{"compound": "SrMgH4", "space_group": "Cmc21", "method": "DFT-r2SCAN", "decomposition energy per H2 released [eV per molecule]": 0.94, "mass of H2 liberated in step 1 per unit mass of starting material [%]": 1.74}
{"compound": "Sr3Ni2H9", "space_group": "P-3m1", "method": "DFT-r2SCAN", "remark": "the crystal is unstable", "decomposition energy per H2 released [eV per molecule]": -0.02}
{"compound": "BaGaH5", "space_group": "Pmn21", "method": "DFT-r2SCAN", "decomposition energy per H2 released [eV per molecule]": 0.02, "mass of H2 liberated in step 1 per unit mass of starting material [%]": 1.43}
{"compound": "Li2NbH6", "space_group": "P-62m", "method": "DFT-r2SCAN", "remark": "the crystal is unstable", "decomposition energy per H2 released [eV per molecule]": -0.11}
{"compound": "Sr2RuH6", "space_group": "Fm-3m", "method": "DFT-r2SCAN", "decomposition energy per H2 released [eV per molecule]": 2.10, "mass of H2 liberated in step 1 per unit mass of starting material [%]": 2.14}
{"compound": "CaYRuH6", "space_group": "F-43m", "method": "DFT-r2SCAN", "remark": "the crystal is unstable", "decomposition energy per H2 released [eV per molecule]": 0.14}
{"compound": "BaPtH6", "space_group": "R-3m", "method": "DFT-r2SCAN", "remark": "the crystal is unstable", "decomposition energy per H2 released [eV per molecule]": -0.13}
{"compound": "Na2MgH4", "space_group": "I4/mmm", "method": "r2SCAN+rVV10", "remark": "the crystal is unstable", "decomposition energy per H2 released [eV per molecule]": 0.84}
{"compound": "Ca2FeH6", "space_group": "Fm-3m", "method": "r2SCAN+rVV10", "decomposition energy per H2 released [eV per molecule]": 1.43}
{"compound": "K4Mg3H10", "space_group": "I4/mmm", "method": "DFT-r2SCAN", "decomposition energy per H2 released [eV per molecule]": 1.13, "mass of H2 liberated in step 1 per unit mass of starting material [%]": 0.36}